CaCd2ZnSe4 (space group #160) | MS2 | calculated band gap E_g: 1.2 eV